Relaxed structures from a DFT study of Al(C2H5)3 adsorbed on Al/Ni-terminated NiAl(110) precovered with 1.2 iPr-dad per nm²

They can include metastable forms and reference structures, such as a clean host or a free molecule. Learned potentials proposed many of the starting structures, and made any amorphous part.

A slab (Al57C22H47N4Ni56), relaxed in rev-vdW-DF2 with the first 56 atoms held:
186
Lattice="14.112 0 0 -4.704 11.6418 0 0 0 30" pbc="T T F"
Ni 0 0 6
Ni 7.056 0 6
Al 4.704 0.832 6
Al 11.76 0.832 6
Ni 2.352 1.663 6
Ni 9.408 1.663 6
Al 0 2.495 6
Al 7.056 2.495 6
Ni 4.704 3.326 6
Ni 11.76 3.326 6
Al 2.352 4.158 6
Al 9.408 4.158 6
Ni 0 4.989 6
Ni 7.056 4.989 6
Al -2.352 5.821 6
Al 4.704 5.821 6
Ni 2.352 6.652 6
Ni 9.408 6.652 6
Al 0 7.484 6
Al 7.056 7.484 6
Ni -2.352 8.316 6
Ni 4.704 8.316 6
Al 2.352 9.147 6
Al 9.408 9.147 6
Ni 0 9.979 6
Ni 7.056 9.979 6
Al -2.352 10.81 6
Al 4.704 10.81 6
Ni 3.528 0 8.037
Ni 10.584 0 8.037
Al 1.176 0.832 8.037
Al 8.232 0.832 8.037
Ni 5.88 1.663 8.037
Ni 12.936 1.663 8.037
Al 3.528 2.495 8.037
Al 10.584 2.495 8.037
Ni 1.176 3.326 8.037
Ni 8.232 3.326 8.037
Al -1.176 4.158 8.037
Al 5.88 4.158 8.037
Ni 3.528 4.989 8.037
Ni 10.584 4.989 8.037
Al 1.176 5.821 8.037
Al 8.232 5.821 8.037
Ni -1.176 6.652 8.037
Ni 5.88 6.652 8.037
Al 3.528 7.484 8.037
Al 10.584 7.484 8.037
Ni 1.176 8.316 8.037
Ni 8.232 8.316 8.037
Al -1.176 9.147 8.037
Al 5.88 9.147 8.037
Ni -3.528 9.979 8.037
Ni 3.528 9.979 8.037
Al 1.176 10.81 8.037
Al 8.232 10.81 8.037
Ni 0.021 4.983 10.021
Ni 7.077 4.983 10.021
Al -2.336 5.832 10.042
Al 4.72 5.832 10.042
Ni 2.358 6.647 10.024
Ni 9.414 6.647 10.024
Al -0.002 7.48 10.038
Al 7.054 7.479 10.039
Ni -2.356 8.314 10.006
Ni 4.7 8.314 10.006
Al -2.364 10.816 10.032
Al 4.692 10.815 10.032
Ni 7.009 0.002 10.105
Ni 14.066 0.002 10.104
Al 4.686 0.832 10.128
Al 11.742 0.832 10.127
Ni 2.374 1.673 10.091
Ni 9.43 1.673 10.092
Al -0.014 2.482 10.08
Al 7.041 2.481 10.081
Ni 4.696 3.317 10.082
Ni 11.752 3.317 10.082
Al 2.356 4.172 10.054
Al 9.412 4.172 10.055
Al 2.341 9.14 10.051
Al 9.397 9.139 10.052
Ni 0.009 10.017 10.154
Ni 7.065 10.016 10.153
Ni -3.525 9.942 11.938
Ni 3.53 9.942 11.938
Ni 1.186 3.35 11.976
Ni 8.242 3.349 11.977
Ni 3.568 5.041 11.957
Ni 10.624 5.042 11.957
Ni -1.152 6.654 11.987
Ni 5.905 6.653 11.987
Ni 1.166 8.263 11.953
Ni 8.222 8.263 11.954
Al 1.161 0.849 12.127
Al 8.217 0.848 12.128
Ni 5.879 1.626 12.098
Ni 12.935 1.627 12.095
Al -1.125 4.213 12.094
Al 5.931 4.212 12.094
Al -1.203 9.071 12.128
Al 5.853 9.07 12.129
Ni -1.266 11.53 12.062
Ni 5.792 11.527 12.06
Al 3.496 2.607 12.198
Al 10.553 2.609 12.199
Al 1.205 5.812 12.196
Al 8.261 5.812 12.196
Al 3.535 7.486 12.173
Al 10.59 7.486 12.173
Al 1.271 10.757 12.379
Al 8.328 10.756 12.376
N 4.532 1.858 13.648
N 11.589 1.855 13.646
C 3.756 0.665 13.969
C 10.813 0.661 13.963
N 0.816 10.614 14.285
N 7.881 10.622 14.285
H 5.342 3.616 14.392
H 12.382 3.618 14.399
H 1.655 8.718 14.394
H 8.704 8.718 14.419
H 2.808 0.902 14.478
H 9.862 0.896 14.47
C -0.378 11.121 14.544
C 6.683 11.121 14.54
C 4.921 2.687 14.834
C 11.987 2.675 14.835
H -3.674 10.398 14.908
H 6.869 1.75 15.049
H -0.158 1.768 14.998
H 3.358 10.397 14.97
H 2.927 3.548 15.057
H 9.989 3.512 15.115
C 1.379 9.519 15.11
C 8.456 9.541 15.12
H -1.033 10.6 15.259
H 6.028 10.596 15.251
C 13.109 2.041 15.65
H -0.476 8.492 15.636
C 6.015 2.045 15.679
C 3.719 3.107 15.683
C 10.795 3.058 15.714
H 6.609 8.541 15.728
C 2.678 10.015 15.75
C 9.775 10.041 15.714
C 0.421 8.907 16.123
H 12.759 1.135 16.169
H 5.64 1.152 16.204
H 3.297 2.257 16.243
C 7.518 8.972 16.176
H 10.288 9.222 16.243
H 10.388 2.188 16.253
H 3.184 9.187 16.272
H -0.646 2.751 16.412
H 6.368 2.758 16.441
H 4.038 3.864 16.416
H 9.603 10.868 16.421
H 11.119 3.792 16.468
H 2.483 10.823 16.472
H 0.933 8.077 16.632
H 8.039 8.162 16.706
H 0.106 9.629 16.895
H 7.224 9.727 16.924
H 2.793 5.646 18.12
H 2.649 7.391 18.385
H 3.6 3.149 18.852
C 2.806 6.427 18.896
H 3.828 6.444 19.309
H 0.744 6.116 19.541
H 4.739 2.096 19.701
C 3.778 2.626 19.806
H 2.997 1.854 19.901
C 1.755 6.161 19.987
H 1.707 7.028 20.675
H 4.605 4.317 20.893
C 3.773 3.601 21.006
Al 2.043 4.554 21.107
H -0.305 3.686 21.52
H 3.977 3.041 21.935
C 0.559 3.832 22.195
H 1.159 1.72 22.288
H 0.221 4.619 22.895
C 0.852 2.533 22.965
H -0.022 2.17 23.529
H 1.672 2.666 23.688

A slab (Al57C22H47N4Ni56), relaxed in rev-vdW-DF2 with the first 56 atoms held:
186
Lattice="14.112 0 0 -4.704 11.6418 0 0 0 30" pbc="T T F"
Ni 0 0 6
Ni 7.056 0 6
Al 4.704 0.832 6
Al 11.76 0.832 6
Ni 2.352 1.663 6
Ni 9.408 1.663 6
Al 0 2.495 6
Al 7.056 2.495 6
Ni 4.704 3.326 6
Ni 11.76 3.326 6
Al 2.352 4.158 6
Al 9.408 4.158 6
Ni 0 4.989 6
Ni 7.056 4.989 6
Al -2.352 5.821 6
Al 4.704 5.821 6
Ni 2.352 6.652 6
Ni 9.408 6.652 6
Al 0 7.484 6
Al 7.056 7.484 6
Ni -2.352 8.316 6
Ni 4.704 8.316 6
Al 2.352 9.147 6
Al 9.408 9.147 6
Ni 0 9.979 6
Ni 7.056 9.979 6
Al -2.352 10.81 6
Al 4.704 10.81 6
Ni 3.528 0 8.037
Ni 10.584 0 8.037
Al 1.176 0.832 8.037
Al 8.232 0.832 8.037
Ni 5.88 1.663 8.037
Ni 12.936 1.663 8.037
Al 3.528 2.495 8.037
Al 10.584 2.495 8.037
Ni 1.176 3.326 8.037
Ni 8.232 3.326 8.037
Al -1.176 4.158 8.037
Al 5.88 4.158 8.037
Ni 3.528 4.989 8.037
Ni 10.584 4.989 8.037
Al 1.176 5.821 8.037
Al 8.232 5.821 8.037
Ni -1.176 6.652 8.037
Ni 5.88 6.652 8.037
Al 3.528 7.484 8.037
Al 10.584 7.484 8.037
Ni 1.176 8.316 8.037
Ni 8.232 8.316 8.037
Al -1.176 9.147 8.037
Al 5.88 9.147 8.037
Ni -3.528 9.979 8.037
Ni 3.528 9.979 8.037
Al 1.176 10.81 8.037
Al 8.232 10.81 8.037
Ni 0.013 0.007 10.05
Al 11.77 0.808 10.049
Ni 2.363 1.66 10.047
Ni 9.416 1.681 10.02
Ni 4.699 3.324 10.003
Al 2.339 4.161 10.029
Ni -0.021 5.006 10.035
Al 4.683 5.821 10.038
Al 7.036 7.514 10.028
Al 9.391 9.171 10.048
Ni 7.041 9.983 10.039
Al -2.342 10.814 10.029
Ni 7.046 0.013 10.078
Al 4.704 0.848 10.052
Al 0.025 2.486 10.051
Al 7.082 2.536 10.068
Ni 11.77 3.312 10.052
Al 9.42 4.17 10.086
Ni 7.091 5.031 10.072
Al 11.737 5.811 10.071
Ni 2.332 6.69 10.136
Al -0.04 7.476 10.083
Ni -2.401 8.291 10.081
Ni 4.648 8.32 10.112
Al 2.337 9.154 10.127
Ni 0.041 9.984 10.076
Al 4.682 10.803 10.082
Ni 9.411 6.647 10.166
Ni 5.895 1.715 11.949
Ni 3.485 4.961 11.942
Ni 5.858 6.655 11.921
Ni 3.511 0.016 11.974
Ni 12.989 1.6 11.975
Ni 1.264 3.298 11.99
Ni 8.187 8.365 11.959
Ni -3.518 10.042 11.959
Ni 5.894 11.595 11.987
Al 8.275 0.905 12.078
Al 10.654 2.319 12.132
Ni 8.258 3.393 12.079
Al -1.011 4.026 12.128
Al 5.82 4.175 12.087
Ni 10.831 4.659 12.076
Al 1.134 5.77 12.147
Ni -1.262 6.592 12.06
Ni 1.109 8.233 12.074
Al -1.19 9.196 12.063
Ni 3.533 9.974 12.096
Al 1.2 0.84 12.212
Al 3.571 2.486 12.203
Al 8.137 5.952 12.226
Al 10.485 7.629 12.216
Al 5.877 9.136 12.194
Al 8.235 10.799 12.211
Al 1.133 10.927 12.192
Al 3.579 7.438 12.359
N 2.177 10.204 13.641
N 8.624 4.826 13.696
N -2.729 6.798 13.693
C 10.004 4.577 13.941
C 11.161 5.418 13.956
C 1.47 8.957 13.991
H 7.521 0.401 14.329
N 3.302 7.365 14.306
H -1.784 8.511 14.377
H 10.195 3.646 14.499
H 6.739 4.934 14.54
H 11.983 4.936 14.505
H 4.745 5.921 14.525
H 0.53 9.175 14.522
H 7.396 2.554 14.678
C 2.175 7.906 14.698
C -2.222 7.608 14.849
C 2.523 11.082 14.804
C 7.753 4.68 14.907
H 4.565 10.356 14.948
H 2.532 4.85 15.036
H -0.348 6.509 14.966
H 5.166 0.102 15.108
C 4.028 6.428 15.195
H 9.964 8.568 15.18
C 7.706 3.259 15.463
H 8.114 6.714 15.589
C -1.121 6.913 15.64
H 1.694 7.511 15.607
C 3.716 10.589 15.609
C 1.32 11.384 15.7
C 3.13 5.354 15.811
H 5.512 7.91 15.795
C 10.766 8.09 15.763
H 8.679 2.938 15.87
C 8.146 5.688 15.981
H 3.46 9.691 16.19
H 6.973 3.211 16.284
H 3.762 4.593 16.297
H 9.164 5.479 16.345
H -1.513 6.095 16.264
C 4.817 7.193 16.256
H 10.34 7.261 16.343
H -0.652 7.64 16.32
H 1.006 10.496 16.271
H 4.032 11.367 16.323
H 6.293 0.523 16.427
H -2.948 8.833 16.473
H 2.456 5.76 16.583
H 7.466 5.617 16.842
H 5.398 6.488 16.867
H 4.141 7.744 16.928
H -0.921 4.151 17.948
H 0.793 6.526 18.011
H 1.867 8.805 18.313
H 11.819 3.439 18.812
H -2.069 5.198 18.788
C -1.534 4.238 18.858
C 0.771 7.015 19.005
H -0.211 7.526 19.02
H 2.896 7.566 19.056
C 1.905 8.045 19.113
C -0.674 4.162 20.131
H 1.873 8.587 20.07
H -0.189 3.17 20.198
Al 0.721 5.545 20.327
H -1.324 4.2 21.026
H 3.052 5.58 21.35
C 2.045 5.446 21.789
H 2.202 3.271 22.051
H 1.912 6.339 22.428
C 2.009 4.174 22.651
H 1.025 4.031 23.125
H 2.759 4.191 23.458
